Computed values

| crystal | space group | functional | formation energy from the elements [eV atom⁻¹] |
|---|---|---|---|
| BaPd3Zn2 | P6/mmm | DFT-r2SCAN | -0.66 |
| Zr6Pd7Al16 | Fm-3m | DFT-PBEsol | -0.77 |
| In$_9$Ni$_2$K | P6/mmm, no. 191 | r2SCAN+rVV10 | -0.19 |
| CdV2O4 | Fd-3m | DFT-r2SCAN | -2.26 |